{"formula": "Cu3MnScHfO6", "sg": "P6322", "case": "transition: Néel", "xc": "HSE06 fit to orders, Monte Carlo", "Néel temperature by the fit to orders in HSE06 [K]": 1}
{"formula": "Cs2Fe2HfO11P2", "sg": "R32", "case": "transition: Néel", "xc": "HSE06 fit to orders, Monte Carlo", "Néel temperature by the fit to orders in HSE06 [K]": 453}
{"formula": "FeCsO2", "sg": "P2_12_12_1", "case": "transition: Néel", "xc": "HSE06 fit to orders, Monte Carlo", "Néel temperature by the fit to orders in HSE06 [K]": 840}
{"formula": "VO", "sg": "Pmmn", "case": "transition: Néel", "xc": "HSE06 fit to orders, Monte Carlo", "Néel temperature by the fit to orders in HSE06 [K]": 790}